PBE+D3(BJ) run on CdI2-type HfS2, -1.5% (0001) biaxial strain finished: strain energy Es = 5.567 meV/atom, mean in-plane stress (negative in compression) = -2.719 GPa
r2SCAN run on cubic CaF2 in Fm-3m, no. 225, uniaxial strain ε = +1.5% along [110] finished: strain energy Es = 0.772 meV/atom, uniaxial stress (tension positive) = 1.522 GPa
PBE run on trigonal Cd3HgS3Se in P3m1, no. 156, +2.4% [1-100]/[11-20] shear strain finished: strain energy Es = 0.752 meV/atom, tangential stress = 0.370 GPa
PBEsol run on orthorhombic LiInOTe in Pmm2, no. 25, -2.25% (001) biaxial strain (remark: doubtful) finished: strain energy Es = 2.804 meV/atom
GFN1-xTB (tight binding) run on SnSi5Ge6 in Pm, +1.8% shear strain between [010] and [100] finished: strain energy Es = 0.887 meV/atom, tangential stress = 0.659 GPa
MACE-MPA-0+D3(BJ) (machine-learned potential) run on trigonal Ga2TeSe in P3m1, no. 156, under biaxial strain of +1.6% in the (0001) plane, other dimensions fixed finished: strain energy Es = 3.886 meV/atom, mean in-plane stress (negative in compression) = 1.403 GPa
MACE-MPA-0 (machine-learned potential) run on Sr2HfRuO6 in C2/m, +2% biaxial strain in the (001) plane finished: strain energy Es = 7.514 meV/atom, mean in-plane stress (negative in compression) = 4.523 GPa
GFN1-xTB (tight binding) run on ZB InP, +1.5% (001) biaxial strain finished: strain energy Es = 2.840 meV/atom, mean in-plane stress (negative in compression) = 1.127 GPa
PET-OMat-S (machine-learned potential) run on monoclinic HfTiNb2N4 in P2/m, no. 10, uniaxial strain ε = -1% along [001] finished: strain energy Es = 0.798 meV/atom, uniaxial stress (tension positive) = -2.325 GPa
PBE run on tetragonal AgAu2N in P4/mmm, no. 123, +1% (001) biaxial strain (remark: doubtful: it includes the strain energy of another functional's geometry) finished: strain energy Es = -7.123 meV/atom
MACE-MPA-0 (machine-learned potential) run on orthorhombic ZnSiO3 in Imm2, no. 44, under biaxial strain of +2.4% in the (100) plane, other dimensions fixed finished: strain energy Es = 13.58 meV/atom, mean in-plane stress (negative in compression) = 9.145 GPa
PET-OMAD-S (machine-learned potential) run on orthorhombic Zr3N2O3 in Cmcm, no. 63, uniaxial strain ε = -1% along [001] finished: strain energy Es = 1.060 meV/atom, uniaxial stress (tension positive) = -2.463 GPa
LDA run on AgAu2Sn in Pmm2, +2.4% uniaxial strain along [010] (remark: doubtful: the k-mesh, or the interpolation on it, may be too coarse) finished: strain energy Es = 2.297 meV/atom, uniaxial stress (tension positive) = 1.135 GPa
r2SCAN run on monoclinic La2LuAlO6 in C2/m, no. 12, -3.6% [010] uniaxial strain, lateral dimensions fixed finished: strain energy Es = 16.87 meV/atom, uniaxial stress (tension positive) = -11.79 GPa
PBE run on PbZrO3 in P4mm, -0.75% biaxial strain in the (100) plane finished: strain energy Es = 1.344 meV/atom, mean in-plane stress (negative in compression) = -1.689 GPa
SevenNet-0 (machine-learned potential) run on 4H-SiC in P63mc, no. 186, +1.5% (0001) biaxial strain finished: strain energy Es = 6.903 meV/atom, mean in-plane stress (negative in compression) = 6.856 GPa
PET-OMat-S (machine-learned potential) run on monoclinic GeSi2N4 in Pm, no. 6, uniaxial strain ε = +1.5% along [010] finished: strain energy Es = 3.292 meV/atom, uniaxial stress (tension positive) = 6.181 GPa
SevenNet-l3i5 (machine-learned potential) run on orthorhombic SrPdGa3 in Cmcm, no. 63, uniaxial strain ε = +2% along [100] (remark: doubtful: it relaxed to a cell whose proportions differ from the given one's by over 8%) finished: strain energy Es = 0.739 meV/atom, uniaxial stress (tension positive) = 0.561 GPa
PET-OMat-S+D3(BJ) (machine-learned potential) run on monoclinic HfZrO4 in P21/m, no. 11, -0.8% (001) biaxial strain finished: strain energy Es = 1.311 meV/atom, mean in-plane stress (negative in compression) = -2.395 GPa
CHGNet 0.3.0+D3(BJ) (machine-learned potential) run on TiSn2S6 in P-3m1, -1.6% biaxial strain in the (0001) plane finished: strain energy Es = 3.787 meV/atom, mean in-plane stress (negative in compression) = -1.672 GPa
rigid-ion Morse (force field) run on monoclinic SnGeO4 in P21/c, no. 14, -0.75% (100) biaxial strain finished: strain energy Es = 1.758 meV/atom, mean in-plane stress (negative in compression) = -3.574 GPa
PBE+D3 run on trigonal PbGeCS in P3m1, no. 156, -1.5% (0001) biaxial strain finished: strain energy Es = 7.028 meV/atom, mean in-plane stress (negative in compression) = -3.665 GPa
PET-OMat-S (machine-learned potential) run on zinc-blende InSb in F-43m, no. 216, uniaxial strain ε = +1% along [001] finished: strain energy Es = 0.353 meV/atom, uniaxial stress (tension positive) = 0.278 GPa
MACE-MPA-0 (machine-learned potential) run on monoclinic PdPtGeSi in Pm, no. 6, uniaxial strain ε = -1.2% along [001] finished: strain energy Es = 1.062 meV/atom, uniaxial stress (tension positive) = -1.812 GPa